Q: What does LDA+U give for cubic RaSrMgMoO₆ [F4̄3m] (remark: doubtful)?
A: The hole mass (harmonic mean over directions) is 1.620 m_e.